Simulation summary

Calculations on near-interface N_O plus H in an a-HfO2/a-In2O3 stack (2.3 Å into the amorphous In2O3 from interface 1) with r2SCAN (remark: one site in one model; the glass itself may hold the carrier; the passivant doesn't stay bonded at the defect; includes a wider rearrangement of the stack; its depth differs with its charge; the same calculation in HSE06 missed its lab check) yield a transition level above valence band of amorphous In2O3 (+6/0) of 1.03 eV.